Simulation summary

compound & symmetry & case & functional & result \\
\hline
rhombohedral CdZn4Se5 & R3m & -2.25% isotropic strain within the (0001) plane & Stillinger-Weber (force field) & frequency of the lowest Γ-point optical mode (negative values denote imaginary frequencies) 41.21 cm-1 \\
tetragonal SrMg6In2 & P4/mmm & - & vdW-DF3-opt2 & frequency of the lowest Γ-point optical mode (negative values denote imaginary frequencies) 59.50 cm-1 \\
orthorhombic Mg3HgS4 & Cmmm & strained +5.4% in shear between [100] and [010] & DFT-PBEsol & frequency of the lowest Γ-point optical mode (negative values denote imaginary frequencies) 14.06 cm-1 \\
rhombohedral Ag3AuTeSe & R3 & (0001)-plane biaxial strain: +1.6%, cell clamped out of plane & DFT-HSE06 & frequency of the lowest Γ-point optical mode (negative values denote imaginary frequencies) 41.42 cm-1 \\
orthorhombic calcium trisulfide & Aea2 & - & DFT-HSE06 & frequency of the lowest Γ-point optical mode (negative values denote imaginary frequencies) -53.77 cm-1 \\
ThTlInF6 & P-6 & +3% biaxial strain in the (0001) plane, other dimensions held & DFT-r2SCAN & frequency of the lowest Γ-point optical mode (negative values denote imaginary frequencies) -38.60 cm-1; mean high-frequency relative permittivity 3.203; long-wavelength refractive index n∞ averaged over polarisation directions 1.790 \\
hexagonal ScGa2 & P6/mmm & - & DFT-r2SCAN & frequency of the lowest Γ-point optical mode (negative values denote imaginary frequencies) 72.94 cm-1 \\
Cu2CdSiO4 & C2/m & - & PBE0 & frequency of the lowest Γ-point optical mode (negative values denote imaginary frequencies) 95.96 cm-1 \\
Mg2CaI6 & C2/m & - & rVV10 & frequency of the lowest Γ-point optical mode (negative values denote imaginary frequencies) 35.30 cm-1 \\
monoclinic MgB2SeS3 & Cm & - & DFT-PBEsol & frequency of the lowest Γ-point optical mode (negative values denote imaginary frequencies) 52.05 cm-1 \\
rhombohedral ScAl2Ga2N5 & R3m & - & DFT-PBEsol & frequency of the lowest Γ-point optical mode (negative values denote imaginary frequencies) 75.62 cm-1; mean high-frequency relative permittivity 5.751; long-wavelength refractive index n∞ averaged over polarisation directions 2.398; optical anisotropy Δn (ne − no) -0.066 \\
ilmenite-type zinc metasilicate & R-3 & -0.75% axial strain in the [1-100] direction & DFT-PBEsol & frequency of the lowest Γ-point optical mode (negative values denote imaginary frequencies) 141.7 cm-1 \\